crystal  space group  case  functional  remark  result
Cs2TeI4  I4/mmm  -  PET-MAD-S 1.6 (machine-learned potential)  -  V/N 53 A^3/atom
Sc3GaO  Pm-3m, No. 221  -  vdW-DF3-opt2  -  mean density of states in a window of roughly ±0.2 eV centred on EF 0.592 states/eV per atom
Ti2SiN  R3m, No. 160  -  DFT (r2SCAN)  -  electrical resistivity at 300 K 12 micro-ohm cm
InMoO4F  C2/m, No. 12  +3% strain applied along the [001] axis  DFT (r2SCAN)  -  computed minimum direct energy gap 4.457 eV
Ti4Al  I4/m, No. 87  constrained to the Zr4Al lattice  DFT (PBEsol)  -  mean density of states in a window of roughly ±0.2 eV centred on EF 1.491 states/eV per atom; spin polarization near EF 8.02 %; maximum site-projected spin moment 0.147 μB; isotropically averaged Drude plasma energy 2.160 eV; basal-plane Drude plasma energy ħω_p 2.224 eV; c-axis Drude plasma frequency 2.025 eV
TaW3  Cmcm, No. 63  -  r²SCAN+SOC  -  V/N 16 A^3/atom
Zr8CuRuRh2  I4/mmm, No. 139  -  DFT (r2SCAN)  -  E_f -0.4 eV atom⁻¹
Ga4SnSb2Te  I-42m, No. 121  -  PET-OMAD-S (machine-learned potential)  -  lowest ω_opt(Γ) (< 0 if imaginary) 51.15 cm-1; κl,avg (300 K) 10.85 W/m·K; 300 K lattice thermal conductivity (LTC) transverse to the c axis 11.28 W/m·K; lattice thermal conductivity parallel to c (300 K) 9.969 W/m·K; average lattice thermal conductivity of the isotopically pure crystal at room temperature 11.01 W/m·K
Na2InGaSe4  I-4  -  hybrid DFT (HSE06)  -  computed bandgap energy 2.6 eV
Au4Si  I-42m, No. 121  -  PET-OMat-S (machine-learned potential)  without LO-TO splitting  maximum zone-center phonon frequency (no LO-TO splitting) 297 cm-1
ordered Mg0.8Hg0.2S0.4Se0.6  R3m, No. 160  -  DFT (r2SCAN)  -  lowest ω_opt(Γ) (< 0 if imaginary) 22.60 cm-1
BaHfV2O8  P-3m1, No. 164  -  hybrid DFT (HSE06)  -  lowest ω_opt(Γ) (< 0 if imaginary) 15.73 cm-1
MoPt  P21/m, No. 11  -  MS-PBEl  doubtful: it includes the strain energy of another functional's geometry  E_f -0.2 eV atom⁻¹
Zr7In  Fm-3m, No. 225  -  MS2  -  mean density of states in a window of roughly ±0.2 eV centred on EF 1.319 states/eV per atom
Ba2AuO2Cl  R-3m, No. 166  biaxial ε∥ = +2%, (11-20) plane  DFT (r2SCAN)  -  strain energy per atom 4.036 meV atom⁻¹; average of the two in-plane principal stresses (tension taken as positive) 1.231 GPa
Sr2Ir2GaSi  P4mm, No. 99  -  DFT (PBEsol)  -  lowest ω_opt(Γ) (< 0 if imaginary) 104.3 cm-1; e-ph resistivity at room temperature (I ∥ ab) 32.66 micro-ohm cm; c-axis ρe-ph at room temperature 22.82 micro-ohm cm; electron-phonon coupling constant λ 0.251; conduction-electron mean free path at room temperature 7.714 nm